Simulation summary

With PBEsol, we obtain for Ti$_{4}$TaCo$_{5}$ in P4/mmm a formation energy of -0.36 eV per atom.
Calculations on ordered Ga$_{0.25}$Al$_{0.75}$Sb$_{0.25}$As$_{0.75}$ in Pmm2 with r²SCAN+D4 yield a highest zone-centre vibration of the computed cell of 377.7 cm⁻¹ and an energy of mixing from GaAl3As4 and GaAl3Sb4 in the Pmm2 structure of 13.39 meV/atom.
With PBEsol, we obtain for Y$_{6}$SbAs$_{3}$Se$_{2}$ in C2 a volume of 24.3 Å³ per atom.
With OFR2, we obtain for Pt$_{3}$Ag$_{2}$Cu in P-3m1 a formation energy of -0.10 eV per atom.
Calculations on NaPt$_{2}$Se$_{3}$ in R-3m with r2SCAN yield a volume of 23.1 Å³ per atom.
Calculations on YMn2Ga2C in P4/mmm (-1% uniaxial strain parallel to [100]) with LDA yield a calculated band gap of 0.00 eV.
Calculations on Na2HfCl2Br4 in C2/m with PBEsol (remark: doubtful) yield an electron effective mass of 1.51 electron masses.
Calculations on SrAg2GeS3Se in P1 with MS0 yield a volume of 23.8 Å³ per atom.
Calculations on Mo$_{2}$Si in P4/nmm with HSE06 yield a density of states within about 0.2 eV of the Fermi level of 0.512 states/eV per atom.
Calculations on Si7C in P-4m2 (at 5 GPa) with r2SCAN yield a density of states within about 0.2 eV of the Fermi level of 0.031 states/eV per atom.
Calculations on ordered PbHg$_{0.5}$Zn$_{1.5}$O$_{3}$ in P3m1 with r2SCAN yield a hole mass (harmonic mean over directions) of 3.359 m_e.
With r²SCAN+SOC, we obtain for CaHgZn$_{2}$Te$_{4}$ in I-4 a volume of 33.7 Å³ per atom.